Simulation summary

compound	space group	system	theory	remark	¹¹⁹Sn isotropic hyperfine parameter [MHz]	A_dip(¹¹⁹Sn) (A∥ = A_iso + 2A_dip) [MHz]
baddeleyite-type HfO2	-	Sn-Zr pair (SnHf–ZrHf), charge -1, spin 1/2, about C1 symmetry, nucleus: Sn with 6 O at 2.07 to 2.36 Å, part of the defect and with the most spin	DFT-HSE06	this charge is never the stable one; the isotropic part lacks core polarization	-25692	-68.9
rutile SnO2	P42/mnm	Ca on Sn's site, charge +1, spin 3/2, about Cs symmetry, nucleus: Sn with 6 O at 1.98 to 2.13 Å, 2.13 Å from the atom with the most spin	DD-PBE0 on HSE06 geometries	the ground state is unsure; the isotropic part lacks core polarization	40.7	1.37